Simulation summary

a-InGaZnO4 (low density, 4.75 g/cc), Ga atom (bonded to 4 O at 1.81 to 1.86 Å), sample 4, generated by quenching, no defect introduced by LAK on r2SCAN geometries (remark: such values missed their lab check; a learned potential made the glass) => C_Q(⁷¹Ga) 17.9 MHz